Simulation summary

Calculations on a Ga atom (bonded to 4 O; 3.53 Å from the defect) at an O vacancy (charge 0; the missing O was bonded to 2 In and 1 Ga; nearest metals In at 1.6 Å, Ga at 1.6 Å, In at 2.3 Å, In at 3.2 Å and Ga at 3.5 Å) in amorphous In-Ga-O with In:Ga = 3:1 with r²SCAN (remark: not checked against measurements; a learned potential made the glass; with the core hole its sign may differ) yield an initial-state Ga 1s binding-energy shift (relative to its element's mean in the defect-free film) of -0.04 eV and an initial-state Ga 1s binding-energy shift (relative to the same atom without the defect) of 0.09 eV.
With r²SCAN, we obtain for a Ga atom (bonded to 4 O; 3.85 Å from the defect) at interstitial H (charge +1; as a hydroxyl; nearest metals Zn at 2.3 Å, Ga at 2.4 Å, Zn at 2.8 Å, Ga at 3.0 Å and Ga at 3.1 Å) in amorphous Ga-Zn oxide (Ga:Zn = 2:1) (remark: not checked against measurements; a learned potential made the glass; without the cell's charged background, about 0.2 eV higher per unit of positive charge; with the core hole its sign may differ) an initial-state Ga 1s binding-energy shift (relative to its element's mean in the defect-free film) of -0.35 eV and an initial-state Ga 1s binding-energy shift (relative to the same atom without the defect) of 0.02 eV.
With r²SCAN, we obtain for a Ga atom (bonded to 5 O; 3.85 Å from the defect) at an O vacancy holding one H (charge +1; as H on metal; the missing O was bonded to 1 In, 1 Ga and 2 Zn; nearest metals Zn at 1.9 Å, Zn at 1.9 Å, In at 2.2 Å, Ga at 2.5 Å and Ga at 3.6 Å) in amorphous oxide with a metal composition of In:Ga:Zn = 1:4:1 (remark: not checked against measurements; a learned potential made the glass; without the cell's charged background, about 0.2 eV higher per unit of positive charge; with the core hole its sign may differ) an initial-state Ga 1s binding-energy shift (relative to its element's mean in the defect-free film) of -0.06 eV and an initial-state Ga 1s binding-energy shift (relative to the same atom without the defect) of 0.07 eV.
With r²SCAN, we obtain for a Ga atom (with a share of the trapped electrons; neighbours O at 1.90, 1.90 and 1.91 Å; nearest metal In at 2.65 Å; 1.7 Å from the defect) at an O vacancy holding one H (charge -1; as H on metal; the missing O was bonded to 1 In and 2 Ga; nearest metals Ga at 1.7 Å, In at 1.8 Å, Ga at 2.2 Å, Ga at 3.2 Å and Ga at 3.3 Å) in amorphous In-Ga-O with In:Ga = 1:5 (remark: not checked against measurements; a learned potential made the glass; metals trap two of the electrons, and in HSE06 such forms are almost never as stable as charge +1; without the cell's charged background, about 0.2 eV higher per unit of positive charge; with the core hole its sign may differ) an initial-state Ga 1s binding-energy shift (relative to its element's mean in the defect-free film) of -0.10 eV and an initial-state Ga 1s binding-energy shift (relative to the same atom without the defect) of -0.15 eV.